DFT results

[r2SCAN+D3(BJ)] monoclinic HfZrVS6 [#8]: N(E) within ~0.2 eV of EF = 0.135 states/eV per atom, spin polarization P close to the Fermi level = 89.55 %, largest local magnetic moment (spin contribution) = 1.090 μB
[DFT (PBEsol)] monoclinic CaLa3Ti4O12 [#6], neutral O vacancy (site 6 of 8), 40 atoms per supercell, pure elements as reference: defect formation energy = 6.15 eV
[HSE06 hybrid DFT] Mg6Pt5Au [P2/m], Ca substituting for Mg (next to 2 Au, 4 Mg and 6 Pt), 1 in 12: substitution energy = 0.85 eV
[r2SCAN meta-GGA] TiPd [P21/m]: enthalpy of formation = -0.55 eV atom⁻¹
[HSE12] Hf3Co [Cmcm], neutral Hf vacancy (15-fold site), 24-atom cell: N(E) within ~0.4 eV of EF = 0.683 states/eV per atom
[HSE03] tetragonal CaCuAs [#109]: N(E) within ~0.4 eV of EF = 0.166 states/eV per atom
[N12] monoclinic Sr3Cr2O8 [#5], neutral Sr vacancy (10-fold site), 26 atoms per supercell, pure elements as reference (remark: doubtful: it includes the strain energy of another functional's geometry): defect formation energy = 4.39 eV
[PBEsol+U] tetragonal Hf4Fe2PdPtSb4 [#82]: average volume per atom = 19.2 Å³/atom
[r2SCAN meta-GGA] cubic Co2Al3Si [#227]: enthalpy of formation = -0.46 eV atom⁻¹
[r2SCAN+D3(BJ)] tetragonal La2Bi2O4I3Br [#107]: median photon energy hν for optical transitions = 6.066 eV, ΔE_mix vs. P4mm LaBiO2I2 and P4mm LaBiO2Br2 = 12.85 meV atom⁻¹
[DFT (PBEsol)] orthorhombic ordered Sr0.5Ca0.5Ga [#38], (110) slab, 9.1 Å slab: work function = 3.04 eV
[vdW-DF-C09] tetragonal YTi2Co3 [#123], (110) slab, 8.4 Å slab: work function = 3.20 eV
[DFT (PBEsol)] double perovskite Sr2CoNbO6 [#225], neutral Li at an interstitial site, 40 atoms per supercell, pure elements as reference (remark: doubtful): defect formation energy = 0.82 eV
[DFT (PBEsol)] monoclinic Sr5Ca2 [#15], (001) slab, 5.3 Å slab: work function = 2.51 eV
[HISS+SOC] SrLaCuSe3 [P21/m], (010) surface, 6.2 Å film: calculated energy gap = 2.24 eV
[DFT (PBEsol)] monoclinic Hf3ZrTi2N4 [#8]: N(E) within ~0.4 eV of EF = 0.452 states/eV per atom, ΔE_mix vs. C2/m Zr2TiN2 and C2/m Hf2TiN2 = -0.271 meV atom⁻¹
[r2SCAN meta-GGA] rhombohedral HgZn4S3Te2 [#160]: average volume per atom = 24.4 Å³/atom
[PET-OMat-S (machine-learned potential)] perovskite YVO3 [#62], (001) slab, 5.2 Å slab: γ_surf = 1.34 J m⁻²
[PET-OMAD-S+D3(BJ) (machine-learned potential)] monoclinic calcium metavanadate [#15], (110) slab, 14.0 Å slab: γ_surf = 0.57 J m⁻²
[HSE06 hybrid DFT] SrAl2TiO6 [C2/c], (001) surface, 8.3 Å film: electron affinity (EA) = 2.81 eV
[HSE06 hybrid DFT] orthorhombic InAlBP3 [#31], Sn at the In position, on 1 of 4 sublattice sites: calculated widest band gap in the vicinity of the Fermi level = 0.593 eV, calculated E_gap (HOMO-LUMO) = 0.000 eV
[r2SCAN-L] tetragonal MgMo2Si2 [#127], neutral Mo vacancy, 30 atoms per supercell, pure elements as reference (remark: doubtful: it includes the strain energy of another functional's geometry): defect formation energy = 1.82 eV
[HSE06+D3] orthorhombic vanadyl trifluoride [#36], two-dimensional structure, 1-layer slab: cleaving energy = 0.20 J m⁻²
[vdW-DF-cx] monoclinic ordered Mg0.5Cd0.5S [#8]: directionally averaged hole effective mass (harmonic mean) = 0.548 m_e
[r2SCAN+SOC] Pt2Pd8Sn [P-1], neutral Pd vacancy (site 1 of 4), 33-atom cell: N(E) within ~0.4 eV of EF = 1.033 states/eV per atom
[r2SCAN meta-GGA] SrIrNiSb2, film, in (100) orientation,, thickness: approx. 11 Å, indexing: ordered cell, substitution: Co for outermost Ir: N(E) within ~0.2 eV of EF = 0.521 states/eV per atom, spin polarization P close to the Fermi level = 4.02 %, largest local magnetic moment (spin contribution) = 1.796 μB
[HISS] orthorhombic Au2Ag6Sb [#71], (010) slab, 8.7 Å slab: work function = 4.10 eV
[BEEF-vdW] hexagonal Zr4AuGaN2 [#187], (11-20) slab, 8.1 Å slab: N(E) within ~0.2 eV of EF = 0.641 states/eV per atom
[optB86b-vdW] monoclinic Pd7CuAu [#8] (remark: doubtful: it includes the strain energy of another functional's geometry): ΔE_mix vs. C2/m Pd7Cu2 and C2/m Pd7Au2 = -1.269 meV atom⁻¹
[r2SCAN+rVV10] orthorhombic BaPd2Al5 [#71]: average volume per atom = 19.6 Å³/atom
[HSE06 hybrid DFT] AgZn2GaO4 [I-42m], (100) surface, 12.0 Å film: ⟨dNN⟩ = 1.915 Å, film thickness (nucleus to nucleus) = 11.59 Å, minimum nearest-neighbour distance = 1.786 Å
[DFT (PBEsol)] CoFe, film, in (110) orientation,, ca. 8 Å thick, outermost iron exchanged for manganese: magnetic moment = 2.29 μB per atom